DFT results

MACE-MPA-0 (machine-learned potential) gives YRuO3 (Pnma) (+2.4% isotropic strain within the (010) plane) a volume of 12.0 Å³/atom.